DFT results

r²SCANh run on triclinic HgCd₇Si₈As₄P₁₂ (P1) finished: net magnetic moment μ = 0.00 μB per atom
r²SCANh run on fluorite-type PtAl₂ (Fm-3m) finished: net magnetic moment μ = 0.00 μB per atom
HSE06 run on Sr3Ge2O7 (I4/mmm) finished: net magnetic moment μ = 0.00 μB per atom
r²SCAN+U run on triclinic PbNi₇Ta₁₆O₄₈ (P-1) (remark: the magnetic order is undecided) finished: net magnetic moment μ = 0.03 μB per atom
r2SCAN run on CaS3O10 (P21/c) finished: net magnetic moment μ = 0.00 μB per atom
r2SCAN run on tetragonal Fe₂Co₅Si (P4/mmm) finished: net magnetic moment μ = 1.80 μB per atom
r2SCAN run on trigonal Li₃HoP₂ (P-3m1) (remark: 4f moments left out) finished: net magnetic moment μ = 0.00 μB per atom
r2SCAN run on triclinic Ba₄AuSn₁₁O₁₆ (P1) finished: net magnetic moment μ = 0.00 μB per atom
r²SCAN+rVV10 run on ThSiS (I4/mmm) finished: net magnetic moment μ = 0.00 μB per atom
r2SCAN run on Ca12AgV7O32 (P1) finished: net magnetic moment μ = 0.00 μB per atom
r2SCAN run on cubic Ti₇WN₈ (Fm-3m) finished: net magnetic moment μ = 0.00 μB per atom
r²SCAN+rVV10 run on ilmenite-type MnGeO₃ finished: net magnetic moment μ = 0.00 μB per atom
r2SCAN run on trigonal Sc₂Hf₃N₄ (P-3m1) finished: net magnetic moment μ = 0.00 μB per atom
r2SCAN run on tetragonal Mg₄PdIn₈Sn₃As₁₆ (I-4m2) finished: net magnetic moment μ = 0.00 μB per atom
r²SCAN+rVV10 run on 2H-AgInO₂ (P6₃/mmc) finished: net magnetic moment μ = 0.00 μB per atom
r²SCAN+rVV10 run on cubic HgGa₂O₄ (Fd-3m) finished: net magnetic moment μ = 0.00 μB per atom